crystal; space group; case; functional; work function [eV]
Bi₃Se₂S₂; C2/m; (401̄) surface, terminated by S over Bi; r2SCAN+rVV10; 4.66